When Na2CuP in Cmcm is calculated with r²SCAN's bands and phonons, by Fröhlich's formula, the Fröhlich coupling constant α of the more strongly coupled carrier (r2SCAN phonons) is 0.90.